crystal  symmetry  system  functional  volume [Å³/atom]
ZrIr2In  Pmmm  -  GGA-PBEsol  17
Mg₃AgAl₃Ge₂  P6̄2m  -  revTPSS  18
Sr₂Ag  I4/mmm  -  GGA-PBEsol  36
MgH₂CdO₂Cl₂  P3m1  -  r²SCAN  14
Ca₃Al  P6̄m2  -  GGA-PBEsol  34
YScO₃ (yttrium scandate)  Imma  at 5 GPa  LDA  12
AgCuZnSiSe₄  I4̄  +1% biaxial strain in the (100) plane  GGA-PBEsol  22
RbWF₆ (rubidium hexafluorotungstate(V))  R3̄  -  r²SCAN  16